## amorphous HfO2 surface with an OH density of 6.7 nm⁻², reaction BuNH2 → C4H10N* + H* (by N-H scission; BuNH2 = butylamine), surface cell area 1.19 nm², p = 10 Pa
transition-state theory on rev-vdW-DF2//r2SCAN+rVV10 results
remark: this method missed its lab check on sticking probabilities; a lower path may exist; one patch of a glass that a learned potential made; with estimated vibrations
log10 of the rate constant from the adsorbed state in s⁻¹ at 250 °C: 1.9

## amorphous SiO2 with 4.1 Si-CH3 per nm², reaction Ru(tmm)(CO)3 → RuC7H6O3(CH3)* (in which the surface's Si-C bond parts, with what it took from the surface in brackets; Ru(tmm)(CO)3 = tricarbonyl(trimethylenemethane)ruthenium), 1.45 nm² cell, gas at 10 Pa
transition-state theory on optB88-vdW//r2SCAN+rVV10 results
remark: r2SCAN+rVV10 missed its lab check on sticking probabilities; may include the release of crowding strain; one patch of a glass that a learned potential made; the saddle may be that of another motion; the slab may have a lower form; with estimated vibrations
log10 of the rate constant from the adsorbed state in s⁻¹ at 250 °C: -18.5

## clean Ru(0001) surface, reaction [C2H5O]* + Ru(chd)(CO)3 → [C2H5O]Ru(chd)(CO)2* + CO (Ru(chd)(CO)3 = tricarbonyl(1,3-cyclohexadiene)ruthenium) at a full inhibitor layer of ethanol (bound by EtOH → C2H5O* + ½ H2; 5.7 per nm²), less one molecule per cell,, surface cell area 1.57 nm², p = 10 Pa
transition-state theory on rev-vdW-DF2//r2SCAN+rVV10 results
remark: not checked against measurements; from a constrained structure, not a true saddle; the top may be a constrained point on the way into the layer; with estimated vibrations
log10 of the rate constant from the adsorbed state in s⁻¹ at 250 °C: 0.3

## Cu2O(100) with bridging OH at an areal density of 5.6/nm², standing in for copper's native oxide, reaction Hf(OtBu)4 → Hf(OtBu)3* + OtBu* (with further changes of bonds; Hf(OtBu)4 = tetrakis(tert-butoxo)hafnium), surface cell area 1.43 nm², p = 10 Pa
transition-state theory on optB88-vdW//r2SCAN+rVV10 results
remark: r2SCAN+rVV10 missed its lab check on sticking probabilities; crowded by its periodic images; includes a rearrangement of the surface; with estimated vibrations
log10 of the rate constant from the adsorbed state in s⁻¹ at 250 °C: 6.6

## clean Cu(111) surface, reaction Ru(dmbd)(CO)3 → Ru(dmbd)(CO)2* + CO* (Ru(dmbd)(CO)3 = tricarbonyl(2,3-dimethylbutadiene)ruthenium) at a full inhibitor layer of butylphosphonic acid (bound by BuPO3H2 → PC4H10O3* + ½ H2; 5.4 per nm²), surface cell area 1.48 nm², p = 10 Pa
transition-state theory on optB88-vdW//r2SCAN+rVV10 results
remark: not checked against measurements; a surface atom is drawn up, over an unknown barrier; from a constrained structure, not a true saddle; the inhibitors move aside, over an unknown barrier; with estimated vibrations
log10 of the rate constant from the adsorbed state in s⁻¹ at 250 °C: -24.1

## amorphous Si3N4 with 4.3 NH2 and 4.3 NH per nm², reaction [C6H5S]* + HfCl4 → Cl* + [C6H5S]HfCl3 at a full inhibitor layer of benzenethiol (bound by PhSH + NH2* → C6H5S* + NH3; 3.4 per nm²), 1.16 nm² cell, gas at 10 Pa
transition-state theory on HSE06-D3(BJ)//r2SCAN+rVV10 results
remark: not checked against measurements; its edge-sharing tetrahedra may be unusually reactive; one patch of a glass that a learned potential made; the slab has a lower form; with estimated vibrations
log10 of the rate constant from the adsorbed state in s⁻¹ at 250 °C: -9.5

## bare Pt(111), reaction Ru(PhEt)(Et-chd) → C16H21Ru* + H* (by C-H scission; Ru(PhEt)(Et-chd) = (1-ethyl-1,4-cyclohexadiene)(ethylbenzene)ruthenium), 1.07 nm² cell, gas at 10 Pa
transition-state theory on optB88-vdW//r2SCAN+rVV10 results
remark: r2SCAN+rVV10 missed its lab check on sticking probabilities; crowded by its periodic images; its electronic state is in doubt; the adsorbed molecule has a nearly broken bond; with estimated vibrations
log10 of the rate constant from the adsorbed state in s⁻¹ at 250 °C: 3.6

## amorphous Al2O3 surface with an OH density of 7.2 nm⁻², reaction WF6 → WF5* + F* at a full inhibitor layer of bis(dimethylamino)dimethylsilane (bound by SiMe2(NMe2)2 + H* → SiC4H12N* + C2H7N; 1.8 per nm²), less one molecule per cell,, surface cell area 1.11 nm², p = 10 Pa
transition-state theory on rev-vdW-DF2//r2SCAN+rVV10 results
remark: not checked against measurements; from a constrained structure, not a true saddle; one patch of a glass that a learned potential made; other bonds change too; the slab has a lower form; the top may be a constrained point on the way into the layer; with estimated vibrations
log10 of the rate constant from the adsorbed state in s⁻¹ at 400 °C: 7.9

## amorphous Ta2O5 surface with an OH density of 4.7 nm⁻², reaction O-H* + Hf(NMe2)4 → O-Hf(NMe2)3* + HNMe2 (Hf(NMe2)4 = tetrakis(dimethylamido)hafnium) at a full inhibitor layer of (dimethylamino)trimethylsilane (bound by SiMe3(NMe2) + H* → SiC3H9* + C2H7N; 3.9 per nm²), surface cell area 1.27 nm², p = 10 Pa
transition-state theory on rev-vdW-DF2//r2SCAN+rVV10 results
remark: not checked against measurements; from a constrained structure, not a true saddle; one patch of a glass that a learned potential made; the slab has a lower form; with estimated vibrations
log10 of the rate constant from the adsorbed state in s⁻¹ at 250 °C: -47.0

## amorphous TiO2 surface with an OH density of 4.1 nm⁻², reaction [C6H5N]H* + Ru(EtCp)2 → [C6H5N]Ru(EtCp)* + EtCpH (Ru(EtCp)2 = bis(ethylcyclopentadienyl)ruthenium) at a full inhibitor layer of aniline (bound by aniline + OH* → C6H6N* + H2O; 2.7 per nm²), less one molecule per cell,, surface cell area 1.46 nm², p = 10 Pa
transition-state theory on optB88-vdW//r2SCAN+rVV10 results
remark: not checked against measurements; an unconfirmed saddle; one patch of a glass that a learned potential made; with estimated vibrations
log10 of the rate constant from the adsorbed state in s⁻¹ at 250 °C: -6.5

## clean W(110) surface, reaction Mo(NtBu)2(NMe2)2 → Mo(NtBu)2(NMe2)* + NMe2* (Mo(NtBu)2(NMe2)2 = bis(tert-butylimido)bis(dimethylamido)molybdenum) at a full inhibitor layer of (dimethylamino)trimethylsilane (bound by SiMe3(NMe2) → SiC5H14N* + ½ H2; 2.0 per nm²), surface cell area 1.48 nm², p = 10 Pa
transition-state theory on rev-vdW-DF2//r2SCAN+rVV10 results
remark: not checked against measurements; an unconfirmed saddle; its electronic state is in doubt; the inhibitors move aside, over an unknown barrier; with estimated vibrations
log10 of the rate constant from the adsorbed state in s⁻¹ at 250 °C: -15.2

## clean Mo(110) surface, reaction Mo(NMe2)4 → Mo(NMe2)3* + NMe2* (Mo(NMe2)4 = tetrakis(dimethylamido)molybdenum) at a full inhibitor layer of acetylacetone (enol) (bound by Hacac → C5H7O2* + ½ H2; 3.3 per nm²), surface cell area 1.54 nm², p = 10 Pa
transition-state theory on optB88-vdW//r2SCAN+rVV10 results
remark: not checked against measurements; from a constrained structure, not a true saddle; the inhibitors move aside, over an unknown barrier; with estimated vibrations
log10 of the rate constant from the adsorbed state in s⁻¹ at 250 °C: -39.2

## amorphous WO3 with 4.1 OH per nm² (a model of tungsten's native oxide), reaction O-H* + Hf(MeCp)2Me2 → O-Hf(MeCp)2Me* + CH4 (Hf(MeCp)2Me2 = dimethylbis(methylcyclopentadienyl)hafnium), 1.46 nm² cell, gas at 10 Pa
transition-state theory on HSE06-D3(BJ)//r2SCAN+rVV10 results
remark: r2SCAN+rVV10 missed its lab check on sticking probabilities; one patch of a glass that a learned potential made
log10 of the rate constant from the adsorbed state in s⁻¹ at 250 °C: 12.2
base-10 logarithm of the reverse rate coefficient in s⁻¹ at 250 °C: -9.2
log10 of the fraction of impinging molecules that react at 250 °C: 0.0

## bare (100) face of TiN, reaction Ru(C6H6)(chd) → Ru(chd)* + C6H6* (Ru(C6H6)(chd) = (benzene)(1,3-cyclohexadiene)ruthenium) at a full inhibitor layer of aniline (bound by aniline → C6H6N* + ½ H2; 4.5 per nm²), surface cell area 1.78 nm², p = 10 Pa
transition-state theory on rev-vdW-DF2//r2SCAN+rVV10 results
remark: not checked against measurements; a structure isn't fully relaxed; from a constrained structure, not a true saddle; with estimated vibrations
log10 of the rate constant from the adsorbed state in s⁻¹ at 250 °C: -51.2

## clean Co(0001) surface, reaction HfCl4 → HfCl3* + Cl* at a full inhibitor layer of butanethiol (bound by BuSH → C4H9S* + ½ H2; 6.1 per nm²), surface cell area 1.47 nm², p = 10 Pa
transition-state theory on rev-vdW-DF2//r2SCAN+rVV10 results
remark: not checked against measurements; an inhibitor lifts off the surface, over an unknown barrier; from a constrained structure, not a true saddle; includes a rearrangement of the surface; with estimated vibrations
log10 of the rate constant from the adsorbed state in s⁻¹ at 250 °C: -11.8

## hydroxylated monoclinic ZrO2(-111), with 4.5 bridging OH per nm², reaction Zr(NMe2)4 → Zr(NMe2)3* + NMe2* (with further changes of bonds; Zr(NMe2)4 = tetrakis(dimethylamido)zirconium), 1.33 nm² cell, gas at 10 Pa
transition-state theory on HSE06-D3(BJ)//r2SCAN+rVV10 results
remark: r2SCAN+rVV10 missed its lab check on sticking probabilities; a lower path may exist; includes a rearrangement of the surface; with estimated vibrations
log10 of the rate constant from the adsorbed state in s⁻¹ at 250 °C: 1.0